CH3CHCH2N(CH3)CH3(ads) → CH3CHCHN(CH3)CH3(ads) + H(ads) on Al-terminated θ-phase CuAl2(001) was studied in r²SCAN+rVV10//rev-vdW-DF2 (remark: not checked against measurements), where its reaction energy (each species adsorbed separately) equals 0.36 eV.

The reaction O-H* + O-ZnMe* → (O)2Zn* + CH4 (later ligand exchange; following O-H* + ZnMe2 → O-ZnMe* + CH4; the grafted Zn is bonded to one O of the surface) on a-SiO2 surface, OH coverage 4.1 nm⁻² (periodic surface cell, 1.45 nm²) was studied in HSE06-D3(BJ)//r²SCAN+rVV10 (remark: not checked against measurements; may be largely strain; one patch of a glass that a learned potential made), where its reaction energy (to the separated products) equals 0.13 eV, its reaction energy (to the adsorbed products, before desorption) equals -0.02 eV and its desorption energy of the gaseous product equals 0.15 eV.

the reaction Mo((CH3)3CN)2(N(CH3)2)2* → Mo((CH3)3CN)2(CH3NCH2)(N(CH3)2)* + H* on Mo(111) was studied in optB88-vdW//rev-vdW-DF2 (remark: this method puts whole depositions too far uphill), where its reaction energy (each species adsorbed separately) equals -0.79 eV.

the surface step CH3CO* + O* → CH2CO* + OH* on the (110) face of tungsten was studied in optB88-vdW//rev-vdW-DF2 (remark: not checked against measurements), where its reaction energy (each species adsorbed separately) equals 1.08 eV.

Within r²SCAN+rVV10//rev-vdW-DF2, the elementary step cyclo[C(CHCH3)CCHCHCH]* → cyclo[C(CHCH2)CCHCHCH]* + H* on the Ru(10-15) surface (remark: not checked against measurements) is found to have a reaction energy (each species adsorbed separately) of -0.75 eV.

Within rev-vdW-DF2//r²SCAN+rVV10, the reaction Ru(EtCp)2 → C14H17Ru* + H* (by C-H scission; Ru(EtCp)2 = bis(ethylcyclopentadienyl)ruthenium) at a full inhibitor layer of methanethiol (bound by MeSH → CH3S* + ½ H2; 6.1 per nm²) on Cu (111), bare (simulation cell cross-section 1.48 nm²) (remark: not checked against measurements; a surface atom is drawn up, over an unknown barrier) is found to have a reaction energy (from the separated reactants to the adsorbed products) of 0.80 eV.

*IrH(CO) → *Ir(CO) + *H over Ir(111) was studied in RPBE//rev-vdW-DF2 (remark: this method puts whole depositions too far uphill), where its reaction energy (each species adsorbed separately) equals 0.13 eV.

Within optB88-vdW//rev-vdW-DF2, the reaction H2O* + Cl* → HCl* + OH* on Ni(111) (remark: not checked against measurements) is found to have a reaction energy (each species adsorbed separately) of 1.18 eV.

Within optB88-vdW//rev-vdW-DF2, cyclo[C(CH3)CH2CH2CH2CH]* → cyclo[C(CH3)CH2CH2CHCH]* + H* on the Sc/Si-terminated ScSi(010) surface (axes c < a < b) (remark: not checked against measurements; the program warned about an electronic state) is found to have a reaction energy (each species adsorbed separately) of -0.26 eV.

The reaction RuCpEt(CO)2 → Ru(C5H5)(CO)2* + Et* (RuCpEt(CO)2 = dicarbonyl(cyclopentadienyl)(ethyl)ruthenium) on bare TiSi2(001) in the C54 phase (simulation cell cross-section 1.57 nm²) was studied in optB88-vdW//r²SCAN+rVV10 (remark: not checked against measurements; other bonds change too; the slab has a lower form), where its reaction energy (from the separated reactants to the adsorbed products, with the surface annealed) equals -3.12 eV.

Within r²SCAN+rVV10, the reaction H* + H* → H2(g) (recombinative desorption) at facing atoms of two dimer rows (Si-H and Si-H) on H-terminated Si(001)-(2×1) (periodic surface cell, 2.36 nm²) (remark: not checked against measurements) is found to have a reaction energy (to the separated products) of 2.34 eV, a reaction energy (to the adsorbed products, before desorption) of 2.31 eV and a desorption energy of the gaseous product of 0.03 eV.

The reaction MoCl5 → MoCl4* + Cl* at a full inhibitor layer of 3-hexyne (bound by hexyne + H* → C6H11*; 2.7 per nm²), less one molecule per cell, on amorphous TiO2 with 4.1 OH per nm² (1.46 nm² cell) was studied in optB88-vdW//r²SCAN+rVV10 (remark: not checked against measurements; one patch of a glass that a learned potential made), where its reaction energy (from the separated reactants to the adsorbed products) equals -1.44 eV.